We ran DFT-r2SCAN on BiPd3 (space group Pmma, no. 51) and found that its V/N is 17.3 Å3/atom. When GaCuZr (space group P63/mmc, no. 194) is calculated with DFT-r2SCAN, the V/N is 16.5 Å3/atom. When Li2Ni12P7 (space group P-6) is calculated with DFT-r2SCAN, the imaginary part of the interband dielectric function averaged over 800–2500 nm is 39.6, the mean absorption cross section per unit volume of a small sphere in water at wavelengths from 700 to 1350 nm is 6.2 μm² per μm³ and the mean absorption cross section per unit volume of a small sphere in water at wavelengths from 400 to 700 nm is 20.3 μm² per μm³. We ran r²SCAN+rVV10 on Na2LiAgTe2 (space group Pmc21) and found that its formation energy is -0.87 eV/atom. When L1₁-ordered CuPt is calculated with r²SCAN+rVV10, the crystal density is 15.96 g cm⁻³, the energy above the convex hull of competing phases is -23 meV atom⁻¹, the atomization energy per atom is 5.30 eV/atom and the total DOS at the Fermi energy is 0.38 per eV per atom. In the lab, CuPt (rhombohedral mineral, R-3m) shows a density of 15.63 g/cm³ (calculated from X-ray cell). We ran DFT-r2SCAN on CsWO6As (space group Fddd, no. 70) and found that its crystal density is 5.39 g cm⁻³, its energy above the convex hull of competing phases is 11 meV atom⁻¹ and its atomization energy per atom is 5.15 eV/atom. We ran DFT-HSE06 on CaSrICl3 (space group P21, no. 4) and found that its computed bandgap is 5.14 eV. We ran r²SCAN+rVV10, quasi-harmonic to first order on BaK3SbTe (space group P-6m2, no. 187) and found that its r²SCAN orientation-averaged coefficient of linear thermal expansion at 300 K is 32.5 ×10⁻⁶ K⁻¹, its r2SCAN Grüneisen parameter γ at 300 K is 1.86 and its r2SCAN thermal pressure coefficient at 300 K is 2.01 MPa/K. We ran r²SCAN+rVV10 on Bi7PdNa8Sb2 (space group Pm, no. 6) and found that its formation energy is -0.38 eV/atom. We ran DFT-PBEsol on PbZr3 (space group Cmcm, no. 63) and found that its intrinsic resistivity at 300 K is 59.1 μΩ cm. We ran HSE06+D3 on NaPS2 (space group P21/m, no. 11) and found that its computed min. direct gap is 0.60 eV and its crystal density is 2.19 g cm⁻³. When PdAsS (space group Pca21) is calculated with DFT-r2SCAN, the flat-surface absorptance averaged over the solar spectrum is 50 % and the visible light transmission (VLT) at 200 nm film thickness is 0.0 %. We ran DFT-r2SCAN on BiLaSb (space group Cmcm, no. 63) and found that its crystal density is 8.30 g cm⁻³, its energy above the convex hull of competing phases is 89 meV atom⁻¹, its atomization energy per atom is 3.85 eV/atom and its total DOS at the Fermi energy is 0.47 per eV per atom. When ThNI (space group P4/nmm, no. 129) is calculated with r²SCAN+D4, the minimum VB1–VB2 splitting over states near the VBM is 0.00 eV, the hole effective mass in the lightest direction is 0.89 mₑ, the effective hole mass mh* along the direction of largest mass is 9.18 mₑ, the energy separation between the highest and second-highest valence bands at the VBM k-point is 0.73 eV and the average in-plane me* is 0.58 mₑ. When Ga6Cu2Ag2O9 (space group P21/m, no. 11) is calculated with DFT-r2SCAN, the computed bandgap is 0.00 eV. We ran DFT-r2SCAN on TiHfH3 (space group Cmmm, no. 65) and found that its V/N is 9.3 Å3/atom. When AuNaF4 (space group P4/mbm, no. 127) is calculated with DFT-r2SCAN, the total magnetic moment per atom is 0.00 Bohr magnetons per atom. We ran r²SCAN+rVV10 on Au3K2RbSb2 (space group R-3m, no. 166) and found that its electron effective mass for density of states calculations is 0.31 mₑ, its minimum directional electron effective mass is 0.16 mₑ, its electron effective mass in the heaviest direction is 1.43 mₑ, its splitting between the lowest and next conduction bands at the conduction band minimum is 0.86 eV, its valence-band DOS effective mass is 2.41 mₑ and its hole effective mass in the lightest direction is 0.26 mₑ. When HfNiSe2 (space group P3m1, no. 156) is calculated with r²SCAN+rVV10, the formation energy is -1.03 eV/atom. We ran DFT-r2SCAN on TlScO2 (space group R-3m) and found that its crystal density is 7.98 g cm⁻³. We ran DFT-r2SCAN on BeZrB (space group P63/mmc, no. 194) and found that its crystal density is 5.25 g cm⁻³, its energy above the convex hull of competing phases is 20 meV atom⁻¹ and its total DOS at the Fermi energy is 0.37 per eV per atom. When BeMgC (space group P63/mmc, no. 194) is calculated with DFT-r2SCAN, the crystal density is 2.64 g cm⁻³, the energy above the convex hull of competing phases is 176 meV atom⁻¹ and the atomization energy per atom is 4.34 eV/atom. We ran PBEsol with the coupling to phonons on Cd2HgPd (space group I4/mmm, no. 139) and found that its Sommerfeld constant γ is 3.78 mJ/(mol K²). When beta-Ga2Se3 (space group Cc) is calculated with r²SCAN+rVV10, averaged at 300 K, the average hole effective mass is 0.67 mₑ.